- Ag3ZnGa3 (P63/m): r2SCAN mean Ag Bader volume 17.9 Å^3, mean Zn Bader volume 14.3 Å^3, mean Ga Bader volume 16.4 Å^3
- Ca2Cu2Ag (C2/c): r2SCAN mean Ca Bader volume 15.0 Å^3, mean Cu Bader volume 23.1 Å^3, mean Ag Bader volume 29.7 Å^3
- Ti2NbBi (P4/mmm): r2SCAN mean Ti Bader volume 13.2 Å^3, mean Nb Bader volume 21.7 Å^3, mean Bi Bader volume 27.7 Å^3
- NaGd₂OsO₆ (P2₁/c): r2SCAN mean Na Bader volume 7.0 Å^3, mean Gd Bader volume 14.5 Å^3, mean Os Bader volume 10.5 Å^3, mean O Bader volume 13.1 Å^3
- LaPdO₃ (R3̄c): r2SCAN mean La Bader volume 18.0 Å^3, mean Pd Bader volume 11.6 Å^3, mean O Bader volume 11.6 Å^3
- Mg₂Co₆C (Fm3̄m): r2SCAN mean Mg Bader volume 5.0 Å^3, mean Co Bader volume 13.8 Å^3, mean C Bader volume 8.8 Å^3
- Li₄Ba₃Si₂N₆ (C2/m): r2SCAN mean Li Bader volume 3.2 Å^3, mean Ba Bader volume 23.3 Å^3, mean Si Bader volume 3.7 Å^3, mean N Bader volume 18.5 Å^3
- AgMnZrS4 (Imma): r2SCAN mean Ag Bader volume 21.4 Å^3, mean Mn Bader volume 10.6 Å^3, mean Zr Bader volume 12.5 Å^3, mean S Bader volume 25.7 Å^3
- Gd₅Y₁₁O₂₄ (P1): r2SCAN mean Gd Bader volume 15.2 Å^3, mean Y Bader volume 13.0 Å^3, mean O Bader volume 16.2 Å^3
- Ca₂Sn₂Se₅ (Cmc2₁): r²SCAN+rVV10 mean Ca Bader volume 14.8 Å^3, mean Sn Bader volume 22.4 Å^3, mean Se Bader volume 33.9 Å^3
- C₁₁H₆ClMnO₄S (P1̄): r²SCAN+rVV10 mean Mn Bader volume 8.3 Å^3, mean H Bader volume 6.4 Å^3, mean C Bader volume 10.1 Å^3, mean O Bader volume 19.0 Å^3, mean S Bader volume 23.0 Å^3, mean Cl Bader volume 30.1 Å^3
- pyrostilpnite (silver orthothioantimonite): r2SCAN mean Ag Bader volume 19.8 Å^3, mean Sb Bader volume 24.1 Å^3, mean S Bader volume 24.0 Å^3
- cubic double perovskite barium yttrium niobate: r2SCAN mean Ba Bader volume 23.1 Å^3, mean Y Bader volume 11.8 Å^3, mean Nb Bader volume 8.7 Å^3, mean O Bader volume 14.1 Å^3
- Rb₃ZnBr₅ (Pnma): r²SCAN+rVV10 mean Rb Bader volume 28.7 Å^3, mean Zn Bader volume 13.0 Å^3, mean Br Bader volume 41.5 Å^3
- Tl₂ZrI₂Br₄ (C2/m): r²SCAN+rVV10 mean Tl Bader volume 32.7 Å^3, mean Zr Bader volume 13.0 Å^3, mean I Bader volume 44.1 Å^3, mean Br Bader volume 35.8 Å^3
- Ti₅Rh₆Au (Immm): r2SCAN mean Ti Bader volume 9.3 Å^3, mean Rh Bader volume 18.7 Å^3, mean Au Bader volume 19.2 Å^3
- AgPdTe₃ (P1̄): r²SCAN+rVV10 mean Ag Bader volume 21.4 Å^3, mean Pd Bader volume 18.4 Å^3, mean Te Bader volume 29.9 Å^3
- FeGa2SnO6 (P1): r²SCAN+U mean Fe Bader volume 9.6 Å^3, mean Ga Bader volume 7.3 Å^3, mean Sn Bader volume 10.1 Å^3, mean O Bader volume 12.0 Å^3
- LaAuH (P4/nmm): r2SCAN mean La Bader volume 21.0 Å^3, mean Au Bader volume 28.3 Å^3, mean H Bader volume 8.9 Å^3
- Hg₂Nb₂O₇ pyrochlore: r2SCAN mean Hg Bader volume 18.5 Å^3, mean Nb Bader volume 8.7 Å^3, mean O Bader volume 12.8 Å^3
- Ba₈RhPt₂Sb (P2/m): r2SCAN mean Ba Bader volume 42.4 Å^3, mean Rh Bader volume 45.7 Å^3, mean Pt Bader volume 52.2 Å^3, mean Sb Bader volume 66.7 Å^3
- EuAuSn (Imm2): r2SCAN mean Eu Bader volume 20.5 Å^3, mean Au Bader volume 28.7 Å^3, mean Sn Bader volume 26.6 Å^3
- ThCoSn (P6̄2m): r2SCAN mean Th Bader volume 22.8 Å^3, mean Co Bader volume 17.3 Å^3, mean Sn Bader volume 22.9 Å^3
- Na₂PdNpO₆ (R3̄): r2SCAN mean Na Bader volume 8.3 Å^3, mean Pd Bader volume 10.9 Å^3, mean Np Bader volume 13.8 Å^3, mean O Bader volume 13.5 Å^3
- PdClF₃ (P1): r²SCAN+rVV10 mean Pd Bader volume 12.5 Å^3, mean Cl Bader volume 28.4 Å^3, mean F Bader volume 14.0 Å^3
- Cd2Cr3O8 (P-1): r²SCAN+U mean Cd Bader volume 15.2 Å^3, mean Cr Bader volume 6.9 Å^3, mean O Bader volume 12.3 Å^3
- Ti₄Ta₂Mo (P1̄): r2SCAN mean Ti Bader volume 13.6 Å^3, mean Ta Bader volume 22.0 Å^3, mean Mo Bader volume 21.3 Å^3
- Na4Sc3CrTe8 (R-3m): r²SCAN+rVV10 mean Na Bader volume 10.0 Å^3, mean Sc Bader volume 11.8 Å^3, mean Cr Bader volume 12.9 Å^3, mean Te Bader volume 44.7 Å^3
- SbP₄O₁₂ (P1̄): r2SCAN mean Sb Bader volume 12.3 Å^3, mean P Bader volume 3.0 Å^3, mean O Bader volume 16.7 Å^3
- V₄W₄Cr (I4/mmm): r2SCAN mean V Bader volume 11.4 Å^3, mean W Bader volume 17.7 Å^3, mean Cr Bader volume 11.1 Å^3
- Y2CuN (Cmcm): r2SCAN mean Y Bader volume 15.7 Å^3, mean Cu Bader volume 23.9 Å^3, mean N Bader volume 16.4 Å^3
- BaSrPd (P3m1): r²SCAN+rVV10 mean Ba Bader volume 42.0 Å^3, mean Sr Bader volume 39.1 Å^3, mean Pd Bader volume 44.8 Å^3